crystal  system  theory  remark  result
HfO2:Mn (Pca2₁, 6.25% cation-site substitution, 3.12% of O sites vacant for charge balance)  0 GPa, Hf30Mn2O62 quasirandom supercell, single configuration, single domain, 1-axis on the long axis, 3-axis on the polarization vector as defined from cubic fluorite  r²SCAN+rVV10  not checked against measurements  piezoelectric coefficient d33 -1.6 pm/V; piezoelectric coefficient d31 -2.2 pm/V; piezoelectric coefficient d32 -2.2 pm/V; piezoelectric coefficient d15 -2.3 pm/V; piezoelectric coefficient d24 6.3 pm/V; effective piezoelectric coefficient d33,f of a clamped film along c -2.98 pm/V
gas-phase ligand-exchange reaction SiHCl3 + Zn(C2H5)2 → SiHCl2CH2CH3 + Zn(C2H5)Cl  -  transition-state theory with Eckart tunneling on ωB97M-V//ωB97X-D3(BJ)  not checked against measurements  common logarithm of the high-pressure limiting rate coefficient in cm³ molecule⁻¹ s⁻¹ at 100 °C -25.5; common logarithm of the high-pressure limiting rate coefficient in cm³ molecule⁻¹ s⁻¹ at 200 °C -23.4; common logarithm of the high-pressure limiting rate coefficient in cm³ molecule⁻¹ s⁻¹ at 300 °C -22.0; common logarithm of the high-pressure limiting rate coefficient in cm³ molecule⁻¹ s⁻¹ at 400 °C -21.0
reaction Ti(NH2)CpCl* → TiCpCl* + NH2* on N/Ti-terminated TiN(100)  -  RPBE//rev-vdW-DF2  -  reaction barrier measured from the adsorbed reactant 1.21 eV
gas-phase dissociative electron attachment e⁻ + nPrOH → CH3CH2CHOH + H⁻  parent molecule: 1-propanol  B2GP-PLYP-D3(BJ)//ωB97X-D3(BJ)  not checked against measurements  thermodynamic threshold energy at 0 K 3.42 eV
substitutional N on the O site in amorphous Ga-Zn-O (Ga:Zn = 1:1)  O site originally coordinated by three Ga at 1.88, 1.88 and 1.97 Å, Fermi level at the CBM, relative to ½N2 and ½O2  DD-PBE0  a learned potential made the glass; not checked against measurements, and a related check on crystals missed; one site in one model  ΔEf (charge +1) 6.68 eV; ΔEf (charge -1) 2.50 eV
CH3F/Ru(0001)  -  optB88-vdW//rev-vdW-DF2  the same calculation in rev-vdW-DF2 missed its lab check  surface binding energy of the adsorbate, Eb (negative if bound) -0.33 eV; ΔE_form with CH4, HF and H2 gases as the energy reference 0.74 eV
Be/Ti co-substituted wurtzite GaN with cation-site fractions of 4.17% Be and 4.17% Ti  cell and ions relaxed to zero stress, one Ga44Be2Ti2N48 SQS cell, single ferroelectric domain  PBEsol  the same calculation in r2SCAN+rVV10 missed its lab check  piezoelectric coefficient d33 2.7 pm/V; piezoelectric coefficient d31 -1.4 pm/V; piezoelectric coefficient d15 -2.8 pm/V; effective piezoelectric coefficient d33,f of a clamped film along c 2.01 pm/V
amorphous In-Zn oxide (In:Zn = 2:1)  In atom (neighbours O at 2.15, 2.16, 2.18, 2.19 and 2.24 Å; nearest metal Zn at 3.00 Å; 3.81 Å from the defect) at an O vacancy (charge +1; the missing O was bonded to 3 In and 1 Zn; nearest metals In at 1.8 Å, In at 2.2 Å, Zn at 2.2 Å, In at 2.8 Å and In at 3.6 Å)  LAK on r²SCAN geometries  a learned potential made the glass; it may ionize in a larger cell; this form is never the stable one in HSE06  s-projected atomic spin population (PAW sphere) 0.002 electrons; p-electron spin moment of the atom within its PAW sphere 0.000 electrons; d-orbital spin population in the atom's PAW sphere 0.000 electrons
gaseous SeH(vinyl)  name: hydrido(vinyl)selenium  PBE0-D3(BJ)//ωB97X-D3(BJ)  not checked against measurements  vertical IE 8.54 eV; IP_ad 8.44 eV
gaseous SnOI  name: iodooxotin  binary-encounter-Bethe (BEB) theory on Hartree-Fock orbitals with an ωB97M-V threshold  not checked against measurements  total electron impact ionisation cross-section at 70 eV 10.2 Å²; total electron impact ionisation cross-section at 100 eV 9.43 Å²; total electron impact ionisation cross-section at 200 eV 7.04 Å²; total electron impact ionisation cross-section at 500 eV 3.96 Å²; total electron impact ionisation cross-section at 1000 eV 2.36 Å²
[Fe(C4H4O6)(H2O)3] (solvent: water)  octahedral, quintet, ligand bound by 1 alcohol OH and 2 carboxyl O, protonated at alcohol O and coordinated alcohol O; ligand, in any protonation state: L-tartrate  B3LYP-D4/C-PCM with no outer waters  -  O–H bond length for the most positively charged H 0.971 Å; E_ZPE 431.4 kJ/mol; coordination number of the Fe center 6
free pair of neutral silicon and osmium atoms  lowest-lying state found, unrestricted orbitals  scalar-relativistic CCSD(T)  unlike r2SCAN's  N↑ − N↓ at 0.6 Å separation 0.00